Simulation summary

Crystal & Symmetry & Functional & Remark & Energy relative to the composition-weighted average of SnGe$_3$Se$_4$ and SnGe$_3$S$_4$ in their Pm forms [meV/atom] \\
\hline
SnGe$_3$Se$_2$S$_2$ & Pm & LDA & doubtful: it includes the strain energy of another functional's geometry & -1.889 \\